DFT results

When cubic F6 Sn1 Sr1(001) surface in Fm-3m (thickness t = 13.1 Å) is calculated with PBEsol+D3(BJ), the valence band maximum below the vacuum level is 8.70 eV.